Simulation summary

Calculations on Li4FeTaO6 (C2) with r2SCAN+U yield a Bader partial charge averaged over Li sites of 0.90 e, a Bader partial charge averaged over Fe sites of 1.88 e, a Bader partial charge averaged over Ta sites of 2.96 e and a Bader partial charge averaged over O sites of -1.41 e.
With r2SCAN+rVV10, we obtain for C26H24CoF2N8O10 (P-1) a Bader partial charge averaged over Co sites of 1.45 e, a Bader partial charge averaged over C sites of 0.64 e, a Bader partial charge averaged over O sites of -1.26 e, a Bader partial charge averaged over N sites of -1.32 e, a Bader partial charge averaged over H sites of 0.27 e and a Bader partial charge averaged over F sites of -0.68 e.
With r2SCAN+rVV10, we obtain for Rb2MgCdCl6 (R-3m) a Bader partial charge averaged over Rb sites of 0.89 e, a Bader partial charge averaged over Mg sites of 1.74 e, a Bader partial charge averaged over Cd sites of 1.22 e and a Bader partial charge averaged over Cl sites of -0.79 e.
With DFT (r2SCAN), we obtain for rhombohedral Ru3PtAl4 (R-3m) a Bader partial charge averaged over Ru sites of -2.05 e, a Bader partial charge averaged over Pt sites of -2.34 e and a Bader partial charge averaged over Al sites of 2.12 e.
Calculations on triclinic Rb2Np3IrO12 (P1) with r2SCAN+U yield a Bader partial charge averaged over Rb sites of 0.92 e, a Bader partial charge averaged over Np sites of 2.85 e, a Bader partial charge averaged over Ir sites of 2.01 e and a Bader partial charge averaged over O sites of -1.03 e.
With r2SCAN+rVV10, we obtain for monoclinic C19H12F6O (Pc) a Bader partial charge averaged over C sites of 0.23 e, a Bader partial charge averaged over H sites of 0.08 e, a Bader partial charge averaged over O sites of -1.18 e and a Bader partial charge averaged over F sites of -0.68 e.
With r2SCAN+U, we obtain for tetragonal Cs3WF6 (P4/mnc) a Bader partial charge averaged over Cs sites of 0.92 e, a Bader partial charge averaged over W sites of 2.19 e and a Bader partial charge averaged over F sites of -0.83 e.
Calculations on Y6Mg5Ga (Cmmm) with DFT (r2SCAN) yield a Bader partial charge averaged over Y sites of 1.09 e, a Bader partial charge averaged over Mg sites of -0.85 e and a Bader partial charge averaged over Ga sites of -2.33 e.